| Compound | Symmetry | Theory | Electronic contribution to the dielectric constant | Index of refraction | Birefringence magnitude | Electronic zero-frequency reflectivity R(0) | α_el [Å³ per formula unit] |
|---|---|---|---|---|---|---|---|
| MgCrSF5 | P-1 | HSE06 | 2.96 | 1.72 | 0.425 | 0.070 | 10.3 |